DFT results

When Al(CH3)2_ads + RhCl(CO)2_ads → Al(CH3)2Cl_ads + Rh(CO)2_ads over Rh(100) is calculated with rev-vdW-DF2, the Rh-Cl bond length in the transition state (breaking bond) is 4.21 Å, the forming Al-Cl bond distance at the TS is 2.76 Å, the ν‡ (magnitude of the imaginary frequency, fixed slab) is 116 cm-1, the net Bader charge of the adsorbate at the transition state is 0.53 e and the zero-point energy correction to the forward activation energy is 0.04 eV.